Simulation summary

| Formula | Space group | Case | Functional | Remark | Calculated band gap [eV] | measured |
|---|---|---|---|---|---|---|
| Ge2Sc2Se5 | #164 | - | PBE | - | 0.82 | - |
| InGaSeTe | Fmmm | +0.75% biaxial strain in the (001) plane | r2SCAN | - | 0.00 | - |
| Pb3Se4Zn | #166 | - | LDA | doubtful: the gap is so narrow that the bands may be crossed or inverted | 0.11 | - |
| ordered Mg0.5Cd0.5Te | #156 | - | PBE | - | 1.24 | - |
| antifluorite Cu2Se | #225 | - | PBEsol+D3(BJ) | - | 0.00 | band gap 1.2 eV (fluorite, 300 K, direct, uncertain) |
| chalcopyrite CuInS2 | I-42d | - | PBEsol | doubtful: the gap is so narrow that the bands may be crossed or inverted | 0.02 | band gap 1.5 eV (chalcopyrite, 298 K) |
| Na2NbO6Ta | #123 | - | B3LYP | - | 3.23 | - |
| ordered Sn0.25Ge0.75O2 | #65 | lattice parameters set to SnSi3O8 values | PBE | - | 2.93 | - |
| Ba3HfO9Sn2 | #123 | -0.5% axial strain in the [110] direction | PBEsol | - | 1.60 | - |
| Zr3HfO8 | P4/mmm | at 1.5 GPa | HSE06@PBE | - | 5.39 | - |
| AlB7N8 | #8 | 4 GPa | HSE06@PBE | - | 3.08 | - |
| AsBaY | #139 | - | AM05 | - | 0.00 | - |
| BrNa | #225 | lattice parameters set to NaCl values | WC | - | 4.63 | unstrained BrNa (NaCl structure, Fm-3m): band gap 7.5 eV (approximate value) |
| ordered CdSe0.5Te0.5 | #160 | (0001) plane strained biaxially by +2.4%, remaining dimensions unchanged | PW91 | doubtful: the gap is so narrow that the bands may be crossed or inverted | 0.14 | - |
| CdFH | #216 | - | GW (G₀W₀@PBE) | - | 3.64 | - |
| Bi2LaLi3 | #164 | +1% (0001) biaxial strain | r²SCAN+D3(BJ)-ATM | - | 0.38 | - |
| HfO5W | #5 | +3.6% (100) biaxial strain | HSE06@PBE | - | 4.05 | - |
| CdMgO8W2 | #3 | - | HSE06@PBE | - | 4.93 | - |
| BiSbSe3 | #26 | - | HSE06@PBE | - | 1.29 | - |
| ZrS2 | P-3m1 | - | HSE03 | - | 1.24 | band gap 1.82 eV |
| AsCa4I5 | #139 | - | LDA | - | 1.87 | - |
| Cu2O | Pn-3m | at 6 GPa | TPSS | - | 0.63 | Cu2O (cuprite, Pn-3m) at ambient pressure: band gap 2.1 eV |
| TaVCSi | R3m | at 15 GPa | SCAN | - | 0.00 | - |
| ordered Al0.5In0.5N | #160 | - | PBEsol | - | 0.81 | Al0.5In0.5N (alloy, wurtzite, P63mc): optical gap 2.56 eV (film, sputtered on sapphire, degenerate n-type 10^20-10^21 cm-3, Burstein-Moss shifted) |
| Fe2Ni2Ru | #107 | - | rSCAN | - | 0.00 | - |
| CdO4WZn | #26 | - | PBE | - | 0.00 | - |
| ordered WS0.25Se1.75 | #156 | -1% (0001) biaxial strain | HSE06@PBE | - | 1.17 | - |
| SSe5 | #1 | - | GW (G₀W₀@PBE) | - | 1.78 | - |
| CuAu-ordered Ga0.5Al0.5N | - | - | revPBE+D3(BJ) | - | 2.93 | - |
| O4SeZn | #62 | - | HSE03 | - | 3.77 | - |
| ScBi2AlO6 | R3 | - | HSE06 | - | 4.09 | - |
| ordered In0.6Ga0.4Sb | #8 | - | mBJ | - | 0.38 | - |